Computed values

SiH4 adsorbed on the W(110)(2×1)-O surface with O in threefold hollows at 1/2 ML, coverage 0.88 per nm², reacted: split into SiH3 (on W) and H (on W), 1 Si-H bond opened / rev-vdW-DF2 (remark: not checked against measurements; other products may be lower) / reactive adsorption energy from the gas (negative if exothermic) -1.32 eV
adsorbed F2 on Si(111):H with every surface Si site bearing one H, coverage 0.87 per nm², reacted: split into 2 × F (on Si), 1 F-F bond opened / RPBE-D3//r²SCAN+rVV10 (remark: not checked against measurements) / reactive adsorption energy from the gas (negative if exothermic) -6.55 eV